First-principles data

* the gas-phase ion-pair formation e⁻ + SiFCl2I → SiFCl2⁺ + I⁻ + e⁻: PBE0-D3(BJ)//ωB97X-D3(BJ) (remark: not checked against measurements) thermochemical threshold energy at 0 K 8.44 eV
* antipolar Hf$_{0.5}$Zr$_{0.5}$O$_2$ (orthorhombic, Pbca, No. 61) with site occupancies of 12.5% La (cation) and 6.25% F (anion), fully relaxed Hf$_{14}$Zr$_{14}$La$_4$O$_{60}$F$_4$ supercell, one special quasi-random structure: HSE06 on r²SCAN+rVV10 geometries (remark: not checked against measurements) highest filled level relative to the polar Pca21 phase's (aligned at the anions) -0.03 eV, lowest empty level relative to the polar Pca21 phase's (aligned at the anions) -0.13 eV
* SrSnP (P4/nmm, no. 129), r²SCAN geometry: PBEsol + Boltzmann transport with a constant mean free path (remark: the same calculation in r2SCAN missed its lab check; without dispersion, so weakly bound layers or chains may lie too far apart; so anisotropic that a polycrystal's value can lie far from the mean) ordinary weak-field Hall coefficient at 295 K (negative if electron-like) (field along a) -2.34 ×10⁻¹⁰ m³/C, ordinary weak-field Hall coefficient at 295 K (negative if electron-like) (field along c) -3.35 ×10⁻¹⁰ m³/C, ordinary weak-field Hall coefficient at 295 K (negative if electron-like) (averaged over directions) -2.68 ×10⁻¹⁰ m³/C
* monoclinic ZrO$_2$(-111) hydroxylated to 4.5 bridged OH groups/nm², N atom (in C6H4N3; bonded to N and C, and to Zr of the surface) of reacted benzotriazole (split into C6H4N3 (on Zr) and H (on O)), adsorbed at a surface density of 0.75 × 10¹⁴ per cm²: PBEsol ΔSCF on r²SCAN+rVV10 geometries (remark: its lab check passed, but had no case like this; other products may be lower) core-level N 1s binding energy (from the vacuum level of the adsorbate-free surface, calibrated to one measured line) 404.23 eV
* gas-phase reaction Al(CH3CH(CH3)O)(CH3)2 + SiH(NH2)3 → AlH(CH3)2 + Si(NH2)3(OCH(CH3)2), second reactant: a molecular model of a hydride on nitride; surface modeled: silicon nitride: PBE0-D3(BJ)//ωB97X-D3(BJ) (remark: not checked against measurements) reaction enthalpy at 298 K 21.9 kJ/mol
* Al on W's site in a stack of orthorhombic Hf0.5Zr0.5O2 between W(001) electrodes, electrode termination layer at interface 1, bonded to 2 Hf and 8 W atoms, sheet density 7.5×10¹³/cm²: DFT (r2SCAN) (remark: one site in one model; another form of the defect shifts it differently; the oxide holds a little charge at the Fermi level; only its sign was checked against measurements) shift of the electron barrier (positive if the effective work function rises) -0.09 eV
* Si(001)-(2×1):H surface, band of the rock of BH2 bonded to two Si (one mode per cell) at the reacting site after the step BH3(g) + H* → BH2* + H2(g) (at a surface Si atom), 2.4 nm² surface cell: r²SCAN+rVV10 (remark: the product may have lower forms) share of the named motion in the band 77 %
* aqueous W-O scission with OH⁻ as the etching species (WO$_2$(OH)-OWO$_2$OH cluster for WO$_3$), 1 M etchant, +2 explicit H2O, hydrolytic cleavage: ωB97M-V/SMD//B3LYP-D4 (remark: this method missed its lab check; the metal has fewer neighbors than in many solids, so may react far more easily than its film; the metal may hold too few waters; ωB97M-V's barriers on metals are below measured ones; forms with a further bridge, which can be much lower, were left out) Gibbs energy barrier at 25 °C (largest rise from the reactants or any minimum reached first) 12.6 kJ/mol, log10 of the Eyring rate per bond in s⁻¹ (25 °C, 1 mol/L of etchant) 10.6
* MoCp(CO)2 adsorbed on Mo(111): rev-vdW-DF2 net Bader charge on the adsorbate -2.71 e, work function change on adsorption (one adsorbate per 1.55 nm²) -0.16 eV, highest harmonic wavenumber of the adsorbate 3091 cm-1
* MoSi2 (I4/mmm), Cu migration by the vacancy mechanism, on Si's site, paired with a vacancy of Si: PBEsol on r²SCAN geometries (remark: the same calculation in r2SCAN missed its lab check; may not be converged with the cell's size; a lower, disordered structure isn't counted) activation energy of diffusion at a fixed vacancy concentration 1.00 eV
* the reaction Ni(dmap)* → Ni(CH3N(CH3)CH2C(CH3)O)* + H* on Ni/Si-terminated NiSi(111), dmap: 1-dimethylamino-2-propoxide: optB88-vdW//rev-vdW-DF2 (remark: this method puts whole depositions too far uphill) reaction energy (each species adsorbed separately) 0.35 eV
* amorphous SiO2 with 4.1 OH per nm², reaction O-H* + MoCp2H2 → O-MoH(C5H5)2* + H2 (MoCp2H2 = bis(cyclopentadienyl)dihydridomolybdenum) at a full inhibitor layer of bis(dimethylamino)dimethylsilane (bound by SiMe2(NMe2)2 + H* → SiC4H12N* + C2H7N; 2.1 per nm²), 1.45 nm² cell: optB88-vdW//r²SCAN+rVV10 (remark: not checked against measurements; one patch of a glass that a learned potential made; the slab has a lower form) reaction energy (from the separated reactants to the adsorbed products) -0.03 eV
* AuAl$_2$ (Fm-3m, no. 225), diffusion of interstitial F, at the top of the highest barrier on the 3D diffusion pathway, 3 Al neighboring F: DFT (r2SCAN) Bader charge of F -0.96 e, Bader volume of F 10.7 Å³
* a bilayer of MoSSe (Se-Mo-S from the bottom) on MoSSe (S-Mo-Se from the bottom) in AbA BcB stacking, sites lettered from the bottom, anions in capitals, doped by two symmetric gates, carriers at 300 K, atoms held fixed: rev-vdW-DF2 (remark: not checked against measurements; rough if the carriers fill a light pocket) Fermi level minus the valence band maximum with 3×10¹³ holes per cm² -42 meV, Fermi level minus the valence band maximum with 1×10¹³ holes per cm² 6 meV, Fermi level minus the valence band maximum with 0.3×10¹³ holes per cm² 43 meV, Fermi level minus the conduction band minimum with 0.3×10¹³ electrons per cm² -73 meV, Fermi level minus the conduction band minimum with 1×10¹³ electrons per cm² -40 meV, Fermi level minus the conduction band minimum with 3×10¹³ electrons per cm² -6 meV
* single gas-phase pair of neutral Cl and K atoms, energy: CM frame, scattering: classical, potential: repulsive part, state: lowest found: scalar-relativistic PBE0 (remark: not checked against measurements) momentum-transfer cross section (at 100 eV) 3.53 Å², momentum-transfer cross section (at 300 eV) 2.01 Å², momentum-transfer cross section (at 1000 eV) 0.883 Å², momentum-transfer cross section (at 3000 eV) 0.381 Å²
* wurtzite AlN with Ca on 8.33% of the cation sites and V on 4.17% of the cation sites, stress-free, one quasi-random Al42Ca4V2N48 cell, uniform polarization reversal through the layered hexagonal structure: DFT (PBEsol) (remark: the same calculation in r2SCAN+rVV10 missed its lab check; real films switch at far lower fields) intrinsic coercive field from the path's steepest slope (forward) 21.7 MV/cm, intrinsic coercive field from the path's steepest slope (backward) 21.6 MV/cm
* YNi4P2 (P42/mnm), r2SCAN structure: HSE06 + Boltzmann transport with a constant mean free path (remark: the same calculation in r2SCAN missed its lab check) apparent carrier density from the size of the mean Hall coefficient at 295 K 1.32 ×10²² cm⁻³, Hall mobility at 295 K per nm of mean free path 3.14 cm²/(V s)
* the gas-phase dissociative electron attachment e⁻ + SiCl(OEt) → Si(OEt) + Cl⁻: r²SCAN-D4//ωB97X-D3(BJ) (remark: not checked against measurements) thermochemical threshold energy at 0 K 1.05 eV
* low-density a-InGaZnO$_4$ (ρ = 5.24 g/cm³), O atom (bonded to 1 In, 1 Ga and 1 Zn; 3.16 Å from the defect) at an O vacancy holding two H (charge 0; as two H on metals; the missing O was bonded to 2 In and 2 Zn; nearest metals In at 1.9 Å, In at 2.2 Å, Zn at 2.3 Å, Zn at 2.3 Å and Ga at 3.4 Å): LAK on r²SCAN geometries (remark: such values missed their lab check; a learned potential made the glass) quadrupole coupling C_Q of ¹⁷O 4.35 MHz
* single gas-phase pair of neutral Cl and Ba atoms, lowest electronic state found, relative to the separated-atom limit: scalar-relativistic PBE0 (remark: not checked against measurements) interaction energy (1.2 Å apart) 82.63 eV, interaction energy (1.3 Å apart) 56.22 eV, interaction energy (1.4 Å apart) 38.06 eV, interaction energy (1.5 Å apart) 25.27 eV, interaction energy (1.6 Å apart) 16.27 eV, interaction energy (1.8 Å apart) 5.305 eV
* monoclinic HfO2 (P21/c), Mo on Hf's site, charge +1, spin 1/2, about C1 symmetry, nucleus: Mo with 7 O at 1.89 to 2.26 Å, part of the defect and with the most spin: hybrid DFT (HSE06) (remark: not checked against measurements) quadrupole coupling eQVzz/h of ⁹⁵Mo 10.6 MHz, field-gradient asymmetry η 0.23
* dissociative attachment process e + GaCl(NH$_3$) → Cl⁻ + Ga(NH$_3$) in the gas phase: CCSD(T)//ωB97X-D3(BJ) (remark: not checked against measurements) thermochemical threshold energy at 0 K 1.24 eV
* the third intermediate in the aqueous cleavage of the Si-O bond of Si(NH2)2(OH)-OSiH3 (a cluster model of silicon oxynitride) by acid hydrolysis with H3O⁺, 3 further explicit waters, etchant at 1 mol/L, associative path; at this point: adduct: B3LYP-D4/C-PCM Si-O distance (bond to the leaving group) 1.644 Å
* gaseous WI6, name: tungsten hexaiodide: PBE0-D3(BJ)//ωB97X-D3(BJ) (remark: not checked against measurements; probably a little low, as the bonds to iodine come out too short) anion vertical detachment energy 4.04 eV